Simulation summary

Calculations on the perovskite phase of SrSnO3 ((111) film at 0% biaxial strain, space group Pnma, pseudocubic axes a ≤ b ≤ c) with r2SCAN+rVV10 (remark: this method missed its lab check; r2SCAN+rVV10 missed a lab check of how strain shifts anatase's soft mode) yield a relative contribution of the soft mode to the lattice dielectric constant along b of 0.23 and a relative weight of the soft mode in the phonon part of the permittivity (E ∥ c) of 0.23.